We ran HSE06 hybrid DFT on hole transport in cubic Laves phase PrPt2 and found that its Seebeck coefficient at 600 K (doping 1e+18 per cm³) is 16 μV/K, its Seebeck coefficient at 600 K (doping 1e+19 per cm³) is 16 μV/K, its Seebeck coefficient at 600 K (doping 1e+20 per cm³) is 16 μV/K and its Seebeck coefficient at 600 K (doping 1e+21 per cm³) is 22 μV/K.
When holes in Ca2Sn [Pnma] is calculated with HSE06 + SOC, the Seebeck coefficient at 600 K (doping 1e+21 per cm³) is 28 μV/K.
We ran HSE06 + SOC on electrons in BaCl2·H2O [Pnma] and found that its Seebeck coefficient at 600 K (doping 1e+18 per cm³) is -478 μV/K, its Seebeck coefficient at 600 K (doping 1e+19 per cm³) is -284 μV/K, its Seebeck coefficient at 600 K (doping 1e+20 per cm³) is -125 μV/K and its Seebeck coefficient at 600 K (doping 1e+21 per cm³) is -48 μV/K.
We ran r²SCAN + SOC on mobile electrons in Zn2Al2S5 [P21, #4] and found that its Seebeck coefficient at 600 K (doping 1e+21 per cm³) is -101 μV/K.
When mobile electrons in CsGaS2-mC16 is calculated with HSE06 + SOC, the Seebeck coefficient at 600 K (doping 1e+20 per cm³) is -274 μV/K.
When hole transport in Yb4Mg4Fe3H22 [P-43m, #215] is calculated with HSE06 + SOC (remark: The holes are so heavy that they may hop rather than move in bands, which the calculation assumes), the Seebeck coefficient at 600 K (doping 1e+18 per cm³) is 920 μV/K.
When hole transport in Ba2BiScO6 [Fm-3m, #225] is calculated with HSE06 + SOC, the Seebeck coefficient at 600 K (doping 1e+18 per cm³) is 814 μV/K, the Seebeck coefficient at 600 K (doping 1e+19 per cm³) is 615 μV/K, the Seebeck coefficient at 600 K (doping 1e+20 per cm³) is 417 μV/K and the Seebeck coefficient at 600 K (doping 1e+21 per cm³) is 223 μV/K.
When mobile electrons in 8H-zinc monosulfide is calculated with HSE06 + SOC, the Seebeck coefficient at 600 K (doping 1e+18 per cm³) is -379 μV/K, the Seebeck coefficient at 600 K (doping 1e+19 per cm³) is -192 μV/K and the Seebeck coefficient at 600 K (doping 1e+20 per cm³) is -60 μV/K.
We ran HSE06 + SOC on mobile electrons in La6ZnGe2S14 [P3, #143] and found that its Seebeck coefficient at 600 K (doping 1e+21 per cm³) is -64 μV/K.
When mobile electrons in Li2La2Si3 [Cmcm, #63] is calculated with r²SCAN + SOC (remark: The undoped crystal's own electrons and holes change the coefficient by 10 μV/K or more up to 10²⁰ per cm³ at 300 K, up to 10²¹ at 600 K and up to 10²¹ at 900 K, and the second set's often at heavier doping and lower temperature too. Those values hang on the overlap, and on giving electrons and holes the same relaxation time. r2SCAN can close a real gap), the Seebeck coefficient at 600 K (doping 1e+18 per cm³) is -15 μV/K.
We ran HSE06 + SOC on mobile electrons in perovskite strontium tantalum oxynitride and found that its Seebeck coefficient at 600 K (doping 1e+18 per cm³) is -634 μV/K, its Seebeck coefficient at 600 K (doping 1e+19 per cm³) is -436 μV/K, its Seebeck coefficient at 600 K (doping 1e+20 per cm³) is -248 μV/K and its Seebeck coefficient at 600 K (doping 1e+21 per cm³) is -88 μV/K.
When electrons in Ba2TeSe3 [Immm] is calculated with HSE06 + SOC, the Seebeck coefficient at 600 K (doping 1e+21 per cm³) is 0 μV/K.